DFT-HSE06 predicts that nitrogen substituting for oxygen together with added fluorine near the amorphous Al₂O₃/amorphous InGaZnO₄ interface (2.5 Å from interface 1 on the amorphous InGaZnO₄ side) (remark: one site in one model; this method missed its lab check) has an A_iso(14N) of the atom with the highest spin population, q = +2 of 25.8 MHz. DFT-HSE06 predicts that a Ga vacancy near the interface of Al2O3 on GaN(0001) (1.6 Å into GaN from interface 2, N-face GaN (000-1) / Al₂O₃, 4-fold N coordination) (remark: one site in one model; the defect moves or rebonds away from this site; this method missed its lab check) has an A_iso(14N) of the atom with the highest spin population, q = +4 of 29.6 MHz. DFT-HSE06 predicts that a •N≡Ga3 center near the SiO₂ interface with polar GaN surfaces (N-face GaN(000-1)/SiO₂, interface no. 2, 1.1 Å on the GaN side) (remark: one site in one model; this method missed its lab check) has an A_iso(14N) of the atom with the highest spin population, q = 0 of 36.8 MHz. DFT-HSE06 predicts that an O vacancy with 2 of its neighboring O swapped for 2 N, near the a-HfO₂/a-In₃GaZn₂O₈ interface (0.5 Å from interface 1 on the amorphous In₃GaZn₂O₈ side) (remark: one site in one model; this method missed its lab check) has an A_iso(14N) of the atom with the highest spin population, q = +1 of 25.7 MHz. DFT-HSE06 gives missing O atom with N added, near the boundary of amorphous Al₂O₃ on amorphous InGa₃Zn₂O₈ (2.6 Å from interface 1 on the amorphous InGa₃Zn₂O₈ side) (remark: one site in one model; this method missed its lab check) an A_iso(14N) of the atom with the highest spin population, q = +2 of 40.0 MHz. DFT-HSE06 predicts that V_O with NH added, near the amorphous HfO₂/amorphous In₂O₃ interface (5.4 Å from interface 1 on the amorphous HfO₂ side) (remark: one site in one model; this method missed its lab check) has an A_iso(14N) of the atom with the highest spin population, q = +1 of 27.4 MHz. DFT-HSE06 gives missing O atom with N added, near the boundary of amorphous Al₂O₃ on amorphous In₃GaZn₂O₈ (2.6 Å from interface 1 on the amorphous In₃GaZn₂O₈ side) (remark: one site in one model; this method missed its lab check) an A_iso(14N) of the atom with the highest spin population, q = 0 of 20.7 MHz. DFT-HSE06 gives V_O + N near the interface of a-Al₂O₃ on bixbyite In₂O₃(001) (1.2 Å from interface 1 on the amorphous Al₂O₃ side) (remark: one site in one model; this method missed its lab check) an A_iso(14N) of the atom with the highest spin population, q = +2 of 35.3 MHz.